Calculated properties

| Formula | Space group | Case | Theory | Remark | Result | measured |
|---|---|---|---|---|---|---|
| LiMnSb | P4/nmm | - | r2SCAN+rVV10 | - | average electron effective mass 1.48 mₑ | - |
| Cd₄Pd₂Ba | P4₂/mnm | - | GGA-PBEsol | - | direction-averaged CLTE (PBEsol, full QHA, T = 300 K) 17.7 ppm/K; magnitude ratio of negative to positive mode contributions to the CTE at room temperature (PBEsol) 0.0 %; mismatch in average coefficient of linear thermal expansion (CLTE) at room temperature against a reference of 21 × 10⁻⁶/K (PBEsol) 5.1 ppm/K | - |
| BaCu2Zn3 | P6/mmm | - | r2SCAN, from the optical spectrum | - | intraband plasma energy ħω_p 5.78 eV | - |
| MoHfO₄ | C2/m | NM calculation | r2SCAN+rVV10 | - | ρ 8.29 g/cm3; E_coh 6.90 eV per atom; density of states at the Fermi level 0.056 per eV per atom | - |
| PbO | P2₁3 | - | r²SCAN | - | calculated energy band gap 2.66 eV | PbO (phase not stated): band gap 2.8 eV |
| IrLu₃ | Pnma | - | r²SCAN | - | electron velocity at the Fermi level 2.60 10⁵ m/s | - |
| K₂GeAs₂ | P-4m2 | - | r2SCAN+rVV10 | - | ΔE_f -0.26 eV per atom | - |
| Hg3SbS4Cl | R3m | - | r²SCAN | - | r2SCAN-calculated ε_inf 6.26 | - |
| half-Heusler CuMgSb | - | - | r²SCAN | - | ρ(300 K) 25.9 μΩ·cm | - |
| CdAg₂CaCl₆ | R-3 | - | r2SCAN+rVV10 | - | mean atomic volume 24.5 Å³ per atom | - |
| AuCu₂ | Pnma | - | r²SCAN | - | ΔE_f -0.04 eV per atom | - |
| KNO₂ | Cm | - | r²SCAN | without LO-TO splitting | top zone-centre optical mode 1355 cm-1 | - |
| Li₂NaAs | P6₃/mmc | - | r²SCAN | - | ΔE_f -0.64 eV per atom | - |
| Li₂BAsO₄ | Cc | - | r²SCAN | - | total magnetic moment per atom 0.00 Bohr magnetons per atom | - |
| AuBaH | P4/nmm | - | r2SCAN+rVV10 | - | total magnetic moment per atom 0.00 Bohr magnetons per atom | - |
| AgMoO2(AsO4) | Pca21 | - | r2SCANh | - | calculated minimum direct band gap 2.62 eV; ρ 5.04 g/cm3 | - |